First-principles data

LAK run on zinc-blende Si0.5Ge0.5 (space group F-43m, cubic), Bi(Si), 1 in 16 finished: substitution energy = 1.83 eV
LDA run on MnP-type PtSi, Sb(Si), 25% Sb finished: density of states within about 0.4 eV of the Fermi level = 0.303 states/eV per atom
MACE-MPA-0 (machine-learned potential) run on CuAgLa (space group P-6m2, hexagonal) finished: energy of formation = -0.24 eV per atom
PBE run on Ni3PtCo2Fe2 (space group P4mm, tetragonal), Au(Co), 1 in 8 finished: density of states within about 0.4 eV of the Fermi level = 0.839 states/eV per atom, spin polarisation near the Fermi level = -53.57 %, net spin moment of the cell = 43.91 μB, largest spin moment on one atom = 2.978 μB
PBE run on WZnSr2O6 (space group P2_1/c, monoclinic), (010) surface plane, 5.7 Å film finished: surface energy = 0.75 J/m²
HSE03 run on diamond-cubic Ge (space group Fd-3m), (111) surface, 10.0 Å film, hydrogen-capped finished: theoretical band gap = 0.85 eV
PBE run on ZrHfSi2O8 (space group I-4m2, tetragonal), H(i)^{0}, 36-atom cell, from the pure elements finished: defect formation energy = 3.11 eV
PBE0@PBE run on Al4PAs2Sb (space group P3m1, trigonal), (11-20) surface plane, 10.2 Å film finished: electron affinity = 3.33 eV
PBEsol run on Heusler FeRu2Si, (110) surface plane, 6.3 Å film finished: density of states within about 0.2 eV of the Fermi level = 0.953 states/eV per atom, spin polarisation near the Fermi level = 5.48 %, largest spin moment on one atom = 2.957 μB
PBE run on ordered Ge0.5Si0.5O2 (space group I-4, tetragonal), Al(Ge), 1 in 5 finished: theoretical widest gap near the Fermi level = 4.407 eV, theoretical gap between filled and empty levels = 0.000 eV
PBE run on ScBa6Na (space group P-6m2, hexagonal) finished: density of states within about 0.4 eV of the Fermi level = 1.855 states/eV per atom
PBEsol+D3(BJ) run on Al2NP (space group P3m1, trigonal), (11-20) surface plane, 6.9 Å film (remark: doubtful: it includes the strain energy of another functional's geometry) finished: surface energy = 0.80 J/m²
PBEsol run on ordered Hf0.5Zr0.5As2 (space group Pmn2_1, orthorhombic), (100) surface plane, 7.3 Å film finished: mean distance to the nearest neighbour = 2.633 Å, distance between the film's outermost nuclei = 6.166 Å, shortest distance between two atoms = 2.532 Å
PBE run on rock-salt HfN (remark: doubtful: it includes the strain energy of another functional's geometry) finished: energy of formation = -1.71 eV per atom [expt.: formation enthalpy = -88.2 kcal/mol (B1, 298 K)]
PBE run on ScPt3, (111) film, about 9 Å thick, with Zn for the outermost Sc finished: theoretical band gap = 0.00 eV
PBE run on W4Ti (space group R-3m, rhombohedral) finished: lattice constant a = 4.483 Å, lattice constant c = 13.82 Å, density = 16.22 g/cm³, mean distance to the nearest neighbour = 2.731 Å, shortest distance between two atoms = 2.726 Å